First-principles data

HSE12s run on ordered ZrIn0.5Al0.5(100) (#119), 6.2 Å film (remark: doubtful: it includes the strain energy of another functional's geometry) finished: surface energy per unit area = 1.8 J m⁻²